Formula & Symmetry & System & Method & Work function φ [eV] & lab value \\
\hline
Co$_{3}$Au(111) surface & Pm$\bar{3}$m, no. 221 & 8.4 Å film & PBE & 5.07 & - \\
hexagonal MnNiGe & P63/mmc & (11-20) surface, 6.1 Å film & PBE & 4.67 & - \\
beta1-NiZn & P4/mmm & (110) surface, 7.5 Å film & PBEsol & 4.62 & - \\
rock-salt TiN & Fm-3m & (110) surface, 9.0 Å film & PBEsol & 3.17 & TiN (Fm-3m): work function = 3.75 eV \\